DFT results

Calculations on cubic perovskite KPaO₃ with r²SCAN yield a formation energy of -3.37 eV per atom.
With HSE06, we obtain for rhombohedral double perovskite lead scandium tantalate a formation energy of -2.42 eV per atom.
Calculations on CuIn (C2/m, No. 12) with r²SCAN yield a formation energy of -0.04 eV per atom.
With r²SCAN, we obtain for uranium trioxide (Pm-3m, No. 221) a formation energy of -3.22 eV per atom. As measured, it has a formation enthalpy of -3.1449 eV/atom (δ, powder, 298.15 K, solution calorimetry).
Calculations on Ti₂Sb (I4/mmm, No. 139) with r²SCAN+rVV10 yield a formation energy of -0.56 eV per atom.
Calculations on lead sulfite (P2₁/m, No. 11) with r²SCAN yield a formation energy of -1.40 eV per atom. When PbSO3 (phase not stated) is measured, the formation enthalpy is -669.9 kJ/mol, or -1.389 eV/atom (298 K).
Calculations on Hf₂CH (P3m1, No. 156) with BEEF-vdW yield a formation energy of -0.68 eV per atom.
With PBEsol, we obtain for NiRhSb₂Te₂ (P-1, No. 2) a formation energy of -0.36 eV per atom.
With r²SCANh, we obtain for PtSi₃₉ (I-4, No. 82) a formation energy of 0.01 eV per atom.
Calculations on Ag2IBr (I41/amd) with r²SCAN+rVV10 yield a formation energy of -0.34 eV per atom.
Calculations on Tm5Pd2Sb (I4/mcm) with r²SCAN yield a formation energy of -0.86 eV per atom.
With r²SCAN, we obtain for Li₅O₂(OH) (P2₁/m, No. 11) a formation energy of -1.84 eV per atom.
With r²SCAN, we obtain for Ir6BeSn5B (P-6) a formation energy of 0.00 eV per atom.
Calculations on RaYPt₂ (Pmmn, No. 59) with r²SCAN yield a formation energy of -0.99 eV per atom.
With r²SCAN, we obtain for SrGaSiH (P3m1, No. 156) a formation energy of -0.51 eV per atom.
Calculations on B1 rubidium fluoride with r²SCAN yield a formation energy of -2.87 eV per atom. Experimentally, it has a formation enthalpy of -131.8 kcal/mol (298 K).
Calculations on CaNi₂Si₂ (I4/mmm, No. 139) with r²SCAN yield a formation energy of -0.51 eV per atom.
With HSE06+D3, we obtain for sodium hexachloropalladate(IV) (P2₁/c, No. 14) a formation energy of -1.22 eV per atom.
With r²SCAN+rVV10, we obtain for PbCd2TiO6 (R3) a formation energy of -1.86 eV per atom.
With r²SCAN+rVV10, we obtain for copper aluminum disulfide (Pmc2₁, No. 26) a formation energy of -0.96 eV per atom.
Calculations on La2MgPd2 (P4/mbm) with r²SCAN yield a formation energy of -0.74 eV per atom.
Calculations on GdNi4As2 (P42/mnm) with r²SCAN yield a formation energy of -0.63 eV per atom.
With r²SCAN, we obtain for RbLaV2O7 (P63/mmc) a formation energy of -2.89 eV per atom.
With r²SCAN, we obtain for Zn₂Ti₄N₃ (P-3m1, No. 164) a formation energy of -1.35 eV per atom.